SnTiSrBaO6 (Pmmm), under biaxial strain of +2.4% in the (100) plane, other dimensions fixed
functional: DFT (LDA)
calculated smallest direct gap: 2.827 eV

WTiN2 (Pmm2)
functional: vdW-DF-cx
volume: 10 Å³/atom

MoTaN (R3m)
functional: DFT-PBE
elastic constant C13: 230.3 GPa
elastic constant C33: 426.6 GPa
elastic constant C44: 60.47 GPa
Drude plasma energy (mean over directions): 4.609 eV
Drude plasma energy (in the basal plane): 4.558 eV
Drude plasma energy (along c): 4.709 eV

Ga2PAs (P3m1), under biaxial strain of -3% in the (10-10) plane, other dimensions fixed
functional: GW (G0W0@PBE)
calculated band gap: 1.4 eV
observed: unstrained GaP0.5As0.5 (alloy, F-43m): band gap 2.05 eV

AgTlSe (Pnma)
functional: DFT-PBEsol
hole mass (harmonic mean over directions): 0.613 m_e
shear modulus (Hill average): 14.28 GPa
Young's modulus (Hill average): 39.36 GPa
Poisson's ratio (Hill average): 0.378
longitudinal speed of sound in a polycrystal: 2.802 km/s

InScN2 (R-3m), -1.5% uniaxial deformation along [0001]
functional: DFT-PBEsol
remark: doubtful
hole mass (harmonic mean over directions): 0.607 m_e

Zr2HfN3 (P2/m)
functional: DFT-PBE
lowest optical phonon at the zone centre (negative if imaginary): 107.0 cm⁻¹

CdF2 (cadmium fluoride) (P6_222)
functional: DFT-PBEsol
calculated band gap: 3.7 eV
observed: CdF2 (Fm-3m): band gap 8.0 eV (approximate value)